Calculated properties

Tm2O2(CN2) (space group P-3m1)
functional: r2SCAN
F<sub>vib</sub> including zero-point energy at 50 K: 85 meV atom⁻¹
F<sub>vib</sub> including zero-point energy at 100 K: 84 meV atom⁻¹
F<sub>vib</sub> including zero-point energy at 200 K: 74 meV atom⁻¹
F<sub>vib</sub> including zero-point energy at 298 K: 58 meV atom⁻¹
F<sub>vib</sub> including zero-point energy at 600 K: -27 meV atom⁻¹
F<sub>vib</sub> including zero-point energy at 1000 K: -192 meV atom⁻¹

orthorhombic Ba<sub>2</sub>MoO<sub>5</sub> (space group Pna2<sub>1</sub>)
functional: r2SCAN
average Ba vibrational frequency ω<sub>av</sub>: 99 1/cm
average Mo vibrational frequency ω<sub>av</sub>: 273 1/cm
average O vibrational frequency ω<sub>av</sub>: 394 1/cm

aluminate sodalite Sr<sub>4</sub>Al<sub>6</sub>WO<sub>16</sub> (space group I-43m)
functional: r2SCAN
powder SHG coefficient: 0.18 pm/V
maximum SHG coefficient d for parallel pump and harmonic polarizations: 0.25 pm/V
index of refraction (n): 1.614
Miller δ: 0.044 pm/V

rhombohedral SbSiSe<sub>3</sub> (space group R-3), mobile electrons
functional: r²SCAN + spin-orbit coupling
remark: The undoped crystal's own electrons and holes change the coefficient by 10 μV/K or more up to 10¹⁸ per cm³ at 900 K, and the second set's often at heavier doping and lower temperature too. Those values hang on the gap, and on giving electrons and holes the same relaxation time. r2SCAN usually makes a gap too narrow. HSE06 gives these bands a gap of 0.89 eV
S at carrier concentration 1e+18 cm⁻³ and T = 900 K: -337 uV/K
S at carrier concentration 1e+19 cm⁻³ and T = 900 K: -371 uV/K
S at carrier concentration 1e+20 cm⁻³ and T = 900 K: -228 uV/K
S at carrier concentration 1e+21 cm⁻³ and T = 900 K: -111 uV/K

tetragonal Ba<sub>2</sub>HfO<sub>4</sub> (space group I4/mmm), evaluated at temperature T = 300 K
functional: r2SCAN
a-axis lattice thermal conductivity of a single 100 nm grain: 3.7 W/(m K)
lattice thermal conductivity along the b axis within a single 100 nm grain: 3.7 W/(m K)
intragranular κ<sub>lat</sub> along the c axis (grain size 100 nm): 2.3 W/(m K)

orthorhombic Y<sub>3</sub>WO<sub>7</sub> (space group C222<sub>1</sub>)
functional: r²SCAN+U and HSE06
maximum polar-mode LO frequency ω<sub>LO</sub>: 836 1/cm

monoclinic C<sub>9</sub>H<sub>17</sub>NO<sub>6</sub> (space group P2<sub>1</sub>)
functional: r²SCAN and r²SCAN+rVV10
total (electronic + ionic) dielectric constant: 4

orthorhombic Zn<sub>2</sub>VO<sub>4</sub> (space group Imma)
functional: r²SCAN+U
rms displacement of O along the a axis at 298 K: 0.075 Å
u<sub>rms</sub>(O) along b at 298 K: 0.077 Å
298 K rms displacement ⟨u_c²⟩^(1/2) of oxygen atoms: 0.075 Å

MgFeCrO4 (space group Imma), at 300 K
functional: r²SCAN+U
median free path ℓ of the phonons that carry heat: 180 nm
median v<sub>g</sub> (heat carriers): 4.3 km s⁻¹
median lifetime of heat-carrying phonons: 35 ps

tetragonal LaBi<sub>2</sub>O<sub>4</sub>I (space group P4/mmm), evaluated at temperature T = 300 K
functional: r2SCAN
median free path ℓ of the phonons that carry heat: 16 nm
median v<sub>g</sub> (heat carriers): 1.9 km s⁻¹
median lifetime of heat-carrying phonons: 9.8 ps

tetragonal AgInGeSe<sub>4</sub> (space group I-4)
functional: r²SCAN+rVV10 and r²SCAN
electron Fröhlich coupling constant: 0.487
polaron binding energy for electrons: 9.9 meV
polaronic electron mass: 0.20 m_e
hole–LO-phonon Fröhlich coupling α<sub>h</sub>: 0.899
E<sub>bind</sub> of the hole polaron: 18 meV
m* (hole polaron): 0.85 m_e

rhombohedral Sn<sub>4</sub>As<sub>3</sub> (space group R-3m)
functional: PBEsol + spin-orbit coupling
ħω_ph at 50% of cumulative ρ(77 K): 11 meV

monoclinic NiTi<sub>2</sub>S<sub>4</sub> (space group C2/m)
functional: r2SCAN
F<sub>vib</sub> including zero-point energy at 50 K: 43 meV atom⁻¹
F<sub>vib</sub> including zero-point energy at 100 K: 41 meV atom⁻¹
F<sub>vib</sub> including zero-point energy at 200 K: 29 meV atom⁻¹
F<sub>vib</sub> including zero-point energy at 298 K: 7 meV atom⁻¹
F<sub>vib</sub> including zero-point energy at 600 K: -101 meV atom⁻¹
F<sub>vib</sub> including zero-point energy at 1000 K: -303 meV atom⁻¹

orthorhombic LaInSe<sub>2</sub> (space group Amm2), mobile electrons
functional: r²SCAN + spin-orbit coupling
remark: The undoped crystal's own electrons and holes change the coefficient by 10 μV/K or more up to 10¹⁸ per cm³ at 300 K, up to 10¹⁹ at 600 K and up to 10²⁰ at 900 K, and the second set's often at heavier doping and lower temperature too. Those values, of which some even have their sign reversed, hang on the gap, and on giving electrons and holes the same relaxation time. r2SCAN usually makes a gap too narrow. HSE06 gives these bands a gap of 0.32 eV
S at carrier concentration 1e+18 cm⁻³ and T = 300 K: -315 uV/K
S at carrier concentration 1e+19 cm⁻³ and T = 300 K: -330 uV/K
S at carrier concentration 1e+20 cm⁻³ and T = 300 K: -151 uV/K
S at carrier concentration 1e+21 cm⁻³ and T = 300 K: -31 uV/K

orthorhombic LaNiB<sub>3</sub>O<sub>7</sub> (space group Cmme), evaluated at temperature T = 600 K
functional: r²SCAN+U
cubic anharmonic force as a percentage of the harmonic force at classical thermal displacements: 15
percentage share of four-phonon interactions in the scattering of heat-conducting phonons: 10
percent of lattice heat conduction due to interband phonon tunneling: 16

tetragonal SrTe<sub>3</sub>O<sub>8</sub> (space group P4<sub>2</sub>/m)
functional: r2SCAN
pressure coefficient of the highest-frequency mode: 6.2 cm-1/GPa
Grüneisen parameter of the highest-frequency mode: 0.80
lowest mode gamma of vibrations at 50 cm-1 or higher: 0.09
bulk modulus B: 94 GPa

rhombohedral CuSbS<sub>3</sub> (space group R-3), evaluated at temperature T = 600 K
functional: r²SCAN+rVV10
frequency at 50% cumulative lattice thermal conductivity: 42 1/cm
frequency at 90% cumulative lattice thermal conductivity: 105 1/cm

tetragonal Sr<sub>5</sub>Cu<sub>2</sub>O<sub>8</sub> (space group I4/mmm)
functional: r2SCAN
mean energy of the longitudinal polar phonons: 45 meV

rhombohedral Sc<sub>2</sub>CrVO<sub>6</sub> (space group R3)
functional: r²SCAN+U
298 K rms displacement ⟨u_c²⟩^(1/2) of scandium atoms: 0.067 Å
r.m.s. amplitude of thermal vibration of Sc transverse to the c-axis at T = 298 K: 0.063 Å
298 K rms displacement ⟨u_c²⟩^(1/2) of chromium atoms: 0.059 Å
r.m.s. amplitude of thermal vibration of Cr transverse to the c-axis at T = 298 K: 0.056 Å
298 K rms displacement ⟨u_c²⟩^(1/2) of vanadium atoms: 0.061 Å
r.m.s. amplitude of thermal vibration of V transverse to the c-axis at T = 298 K: 0.057 Å

orthorhombic AgHgSBr (space group Pmma)
functional: r²SCAN + spin-orbit coupling
equilibrium electron-hole pair density of the undoped crystal at 900 K: 5.3e+15 per cm³

hexagonal yttrium trifluoride (space group P6<sub>3</sub>/m), mobile electrons
functional: HSE06 + spin-orbit coupling
(S²σ/τ)_max at T = 300 K: 5.3 ×10¹⁰ W/(m K² s)
(S²σ/τ)_max at T = 600 K: 19 ×10¹⁰ W/(m K² s)
(S²σ/τ)_max at T = 900 K: 36 ×10¹⁰ W/(m K² s)

Ba2AgSi3 (space group Fddd)
functional: r²SCAN + spin-orbit coupling
remark: The undoped crystal's own electrons and holes change the coefficient by 10 μV/K or more up to 10¹⁹ per cm³ at 300 K, up to 10²⁰ at 600 K and up to 10²¹ at 900 K, and the second set's often at heavier doping and lower temperature too. Those values, of which some even have their sign reversed, hang on the gap, and on giving electrons and holes the same relaxation time. r2SCAN usually makes a gap too narrow. HSE06 gives these bands a gap of 0.17 eV
intrinsic Seebeck coefficient at 300 K: -2 uV/K
intrinsic Seebeck coefficient at 600 K: -52 uV/K
intrinsic Seebeck coefficient at 900 K: -70 uV/K

cubic Cu<sub>3</sub>AsO<sub>4</sub> (space group P-43m)
functional: HSE06 + spin-orbit coupling
intrinsic Seebeck coefficient at 300 K: -450 uV/K
intrinsic Seebeck coefficient at 600 K: -237 uV/K
intrinsic Seebeck coefficient at 900 K: -180 uV/K

hexagonal WMoSe<sub>4</sub> (space group P-6m2)
functional: r²SCAN+rVV10 and r²SCAN
remark: signs depend on the cell's orientation
piezoelectric strain tensor component d<sub>22</sub>: -2.9 pC/N